Computed values

| Formula | Symmetry | Method | VB spin splitting [meV] | α (VB spin splitting) [eV Å] | Spin splitting of the conduction band [meV] | Spin-splitting parameter α of the conduction band [eV Å] |
|---|---|---|---|---|---|---|
| RbYS2 | R-3m | r2SCAN + SOC | 0.00 | 0.00 | 0.00 | 0.00 |